The band of the antisymmetric deformation of CH3 bonded to Si (2 modes per cell) at the reacting site after the step SiH3CH3(g) → SiH2CH3* + H* (at an adatom and the nearest rest atom (bare Si and bare Si)) on clean Si(111)-2×2 with adatoms (1.5 nm² cell) was studied in rev-vdW-DF2 (remark: not checked against measurements; the product may have lower forms), where its I_IR per cell (E ⊥ surface) equals 0.5 km/mol. The band of the antisymmetric deformation of CH3 bonded to N (mixed with the umbrella of CH3 bonded to N; 8 modes per cell) at the reacting site after the step O-H* + SiMe2(NMe2)2 → O-SiMe(NMe2)2* + CH4 on α-cristobalite SiO2(101) surface with 4.9 single silanol groups per nm² (1.6 nm² cell) was studied in DFT-PBEsol (remark: not checked against measurements; the product may have lower forms; rough, from few k-points), where its sum of the two in-plane components of the infrared intensity per cell equals 95 km/mol.